Calculated properties

alpha-NaH2N (space group Fddd), neutral N self-interstitial, 32-atom supercell, elemental reference states by DFT (PBEsol) -> formation energy E_f 1.50 eV